Computed values

Aurivillius-phase Ta2Bi2SrO9 in Cmc2_1, interstitial Au atom, at the chemical-potential limit giving the lowest formation energy, Δμ(Au) = 0 eV (elemental reference); r²SCAN with HSE06 band edges (remark: a lower state may be missing; not checked against measurements); formation energy for E_F in the middle of the band gap: 2.59 eV
GeSi3 in P-4m2, interstitial Pt, an ordered alloy, with the pure elements as reservoirs; hybrid DFT (HSE06) (remark: a lower state may be missing; a hybrid suits this metal reservoir poorly; not checked against measurements); formation energy for E_F in the middle of the band gap: 1.03 eV; lowest-formation-energy charge state at midgap: 0.00 e; defect formation energy at the valence band maximum (q = 0): 1.03 eV
rock-salt PbSe in Fm-3m, interstitial B, with the pure elements as reservoirs; rev-vdW-DF2 with HSE06 band edges (remark: a lower state may be missing; not checked against measurements); formation energy for E_F in the middle of the band gap: 2.60 eV; lowest-formation-energy charge state at midgap: 3 e
macedonite (TiPbO3), Ag substituting for Pb, μ_i = μ_i(pure element) for every species; rev-vdW-DF2 with HSE06 band edges (remark: not checked against measurements); formation energy for E_F in the middle of the band gap: 2.09 eV; lowest-formation-energy charge state at midgap: -1 e
Al3InAs4 in P-43m, Y substituting for Al, atomically ordered alloy, each species in equilibrium with its pure elemental phase; rev-vdW-DF2 with HSE06 band edges (remark: not checked against measurements); formation energy for E_F in the middle of the band gap: -0.15 eV; lowest-formation-energy charge state at midgap: 0.00 e
MgZnSe2 in P-4m2, Li on Mg's site, an ordered alloy, with the pure elements as reservoirs; r²SCAN+rVV10 with HSE06 band edges (remark: not checked against measurements); formation energy for E_F in the middle of the band gap: 0.92 eV; lowest-formation-energy charge state at midgap: -1 e
tellurantimony (Sb2Te3), Be substituting for Sb, μ_i = μ_i(pure element) for every species; r²SCAN+rVV10 with HSE06 band edges (remark: an unsure finite-size correction; not checked against measurements); formation energy for E_F in the middle of the band gap: -0.05 eV; lowest-formation-energy charge state at midgap: -1 e
cubic Dy2O3, Pt substituting for Dy, Wyckoff position 24d, 6 O neighbors, mean distance 2.28 Å, chemical potentials referenced to the elemental phases (Δμ_i = 0); r²SCAN with HSE06 band edges (remark: the guest's 4f shell is frozen; not checked against measurements); formation energy for E_F in the middle of the band gap: 9.73 eV; lowest-formation-energy charge state at midgap: -1 e
BiSbTe3 in P2/m, interstitial Al, an ordered alloy, with the pure elements as reservoirs; rev-vdW-DF2 with HSE06 band edges (remark: an unsure finite-size correction; a lower state may be missing; not checked against measurements); formation energy for E_F in the middle of the band gap: 0.29 eV; lowest-formation-energy charge state at midgap: 1 e
ZnMgO2 in Pmc2_1, B substituting for Zn, atomically ordered alloy, each species in equilibrium with its pure elemental phase; rev-vdW-DF2 with HSE06 band edges (remark: not checked against measurements); formation energy for E_F in the middle of the band gap: -2.02 eV; lowest-formation-energy charge state at midgap: 1 e
InAl7N8 in Cm, Mn on In's site, an ordered alloy, with the pure elements as reservoirs; r²SCAN with HSE06 band edges (remark: not checked against measurements); formation energy for E_F in the middle of the band gap: -0.48 eV; lowest-formation-energy charge state at midgap: 0.00 e
2H-MoTe2, Ge substituting for Mo, μ_i = μ_i(pure element) for every species; r²SCAN+rVV10 with HSE06 band edges (remark: not converged with the cell's size; not checked against measurements); formation energy for E_F in the middle of the band gap: 3.07 eV; lowest-formation-energy charge state at midgap: 0.00 e
ZnTe in F-43m, interstitial Mn atom, μ_i = μ_i(pure element) for every species; hybrid DFT (HSE06) (remark: a lower state may be missing; the guest may have taken a host atom's site; a hybrid suits this metal reservoir poorly; not checked against measurements); formation energy for E_F in the middle of the band gap: 1.25 eV; lowest-formation-energy charge state at midgap: 1 e; defect formation energy at the valence band maximum (q = +1): 0.09 eV; defect formation energy at the valence band maximum (q = 0): 1.53 eV
Si2CN4 in Aea2, K substituting for Si, μ_i = μ_i(pure element) for every species; r²SCAN with HSE06 band edges (remark: not converged with the cell's size; an unsure finite-size correction; not checked against measurements); formation energy for E_F in the middle of the band gap: 6.16 eV; lowest-formation-energy charge state at midgap: -3 e
Al4Sb3As in P-43m, interstitial Cr atom, atomically ordered alloy, each species in equilibrium with its pure elemental phase; rev-vdW-DF2 with HSE06 band edges (remark: a lower state may be missing; not checked against measurements); formation energy for E_F in the middle of the band gap: 1.88 eV; lowest-formation-energy charge state at midgap: 1 e
Zn4SeS3 in P-43m, interstitial W atom, atomically ordered alloy, each species in equilibrium with its pure elemental phase; hybrid DFT (HSE06) (remark: a lower state may be missing; a hybrid suits this metal reservoir poorly; not checked against measurements); formation energy for E_F in the middle of the band gap: 5.32 eV; lowest-formation-energy charge state at midgap: 2 e; defect formation energy at the valence band maximum (q = +3): 1.28 eV; defect formation energy at the valence band maximum (q = +2): 2.28 eV; defect formation energy at the valence band maximum (q = +1): 4.08 eV; defect formation energy at the valence band maximum (q = 0): 6.80 eV